| crystal | case | functional | remark | harmonic wavenumber of the lowest mode in the band [1/cm] | highest harmonic normal-mode frequency within the band [1/cm] |
|---|---|---|---|---|---|
| α-cristobalite SiO2(101) with 4.9 single silanols per nm² | band of the Zr-O stretch of OH bonded to Zr (the lower in wavenumber of 2 such; 2 modes per cell) at the reacting site before the step Zr-O-H* + Hf(NMe2)4 → Zr-O-Hf(NMe2)3* + HNMe2 (earlier: ZrCl4 binds at O-H and loses Cl as HCl, then H2O replaces the grafted group's Cl with OH, releasing HCl (three times)), 1.6 nm² cell | r2SCAN+rVV10 | such values missed their lab check in r2SCAN+rVV10; less sure, as it couples to atoms that were held | 549 | 581 |